optB86b-vdW predicts that DyLuCu2O4 [P2/m, monoclinic] (remark: 4f moments left out) has a magnetic moment of 0.00 μB/atom.

r²SCAN+rVV10 predicts that the (01-15) surface plane of LaO [P-3m1, trigonal] has a specific surface energy of 0.93 J/m².

r²SCAN+rVV10 predicts that SeO2 [P42/mbc, tetragonal] has an E_ST (hole) of 0.39 eV and a hole polaron level above the VBM of 1.60 eV.

r2SCAN predicts that Sc4Os3In [P4/mmm] has a calculated electronic band gap of 0.00 eV.

r²SCAN+U gives SrV2As2O8 [P4bm, tetragonal] a shear modulus of elasticity of 22 GPa and a Young modulus of 57 GPa.

r²SCAN+rVV10 predicts that RbYGeO4 [Pnma, orthorhombic] (ISPIN = 1) has a mass per unit volume of 4.68 g/cm3 and a cohesive energy (E_coh) of 5.57 eV/atom.

r2SCAN gives the (0001) surface plane of Pt2B [R3m, rhombohedral] a specific surface energy of 1.68 J/m².

r²SCAN+rVV10 gives YSc2In3Se6 [P63/mcm, hexagonal] an average volume per atom of 25.9 Å³/atom.

r2SCAN gives the (021) surface of ScTiN [Cmmm] a work function φ of 3.77 eV.

r2SCAN gives Mo2ReAsTe3 [P-1, triclinic] an E_form of -0.18 eV/atom.

r2SCAN gives Ca3DyS4 [Pmmm, orthorhombic] an elongation of the crystal's equilibrium form of 1.01, a flatness of the Wulff construction of 1.01, a ⟨γ⟩_Wulff of 0.58 J/m², an energy of formation of a 5 nm nanocrystal of -2.278 eV/atom and a sphericity of the equilibrium crystal shape of 0.81.

r2SCAN gives the (0001) surface plane of Ca3Si8H [R-3m, rhombohedral] a r2SCAN molecular adsorption energy of H2O of -0.55 eV.

r2SCAN gives tetragonal Ba2YCu3O6 a shear modulus of elasticity of 48 GPa and a Young modulus of 124 GPa.

r2SCAN gives ZnPtO3 [R-3, rhombohedral] an E_form of -1.01 eV/atom.

r2SCAN gives LiGaAl2O2N2 [P21] (remark: no self-trapped carrier was found) an E_ST (hole) of 0.00 eV.

r²SCAN+rVV10 gives wurtzite MgSe [P63mc, hexagonal] an E_form of -1.45 eV/atom. In experiments on MgSe (phase not stated), the formation enthalpy is -272.9 kJ/mol, or -1.414 eV/atom.

r2SCAN gives the (010) surface plane of Ca2Sc3HfO8 [Pmn21, orthorhombic] a specific surface energy of 0.94 J/m².

r2SCAN gives the (011) surface of GdAl [Pbcm] a specific surface energy of 1.17 J/m².

the study of a defect (r²SCAN+rVV10, against HSE06's band edges) gives H at an interstitial site (H_i) in BSe [R-3m, rhombohedral] a defect formation energy for a midgap Fermi level, minimized over the allowed atomic chemical potentials of 2.73 eV.

r²SCAN+rVV10 gives SnS2 [Fd-3m, cubic] a shear modulus of elasticity of 31 GPa and a Young modulus of 77 GPa.

band alignment (HSE06, as a correction to r²SCAN+U+rVV10) gives the (010) surface plane of LiCa2Mg12Ni4AlO20 [Cm, monoclinic] (remark: from the mean of two faces 0.8 eV apart) a HSE06 conduction-band discontinuity ΔE_C at the lowest-energy face with respect to silicon of 3.69 eV, a HSE06 hole injection barrier from silicon at the most stable surface of 0.02 eV and a minimum band offset relative to silicon (HSE06) of 0.02 eV.

r2SCAN predicts that Sc8Ti13C19 [P-3, trigonal] has an average volume per atom of 12.0 Å³/atom.

r2SCAN predicts that Hg3Tl [Cmcm, orthorhombic] has a magnetic moment of 0.00 μB/atom.

r2SCAN predicts that Cs3Na2Ti8O18 [Pm] has a mass per unit volume of 4.14 g/cm3, an E_hull (compound itself excluded from the hull) of 48 meV/atom, a cohesive energy (E_coh) of 5.97 eV/atom and an electronic density of states at the Fermi level N(E_F) of 0.22 per eV per atom.